First-principles data

Li3NpSe4 (Fmmm) by SevenNet-l3i5 (machine-learned potential) => E$_{form}$ -1.1 eV per atom
Ta4C3P (R-3m), on the lattice of Zr4C3P by PBEsol => compression modulus 144 GPa
Sn3Te4 (R-3m), +0.75% biaxial strain in the (0001) plane by r2SCAN+rVV10 => density of states within about 0.2 eV of the Fermi energy 0.205 states/eV per atom, strain energy 0.940 meV per atom, average in-plane stress (tensile positive) 0.618 GPa
SiGeO$_4$ (I$\bar{4}$) by PBEsol => compression modulus 27 GPa
Ni$_3$Co$_4$Al (P4/mmm) by r2SCAN => E$_{form}$ -0.1 eV per atom
Ni$_4$Pd$_3$In$_3$ (P2/m) by rVV10 => computed bandgap energy 0.0 eV
YCo$_2$B$_2$ (Fddd) by MACE-MPA-0 (machine-learned potential) (remark: without LO-TO splitting) => highest phonon wavenumber at q = 0 (without LO–TO splitting) 707 1/cm
Ir2Ga2Sn (P-3m1) by HSE06 => computed bandgap energy 0.0 eV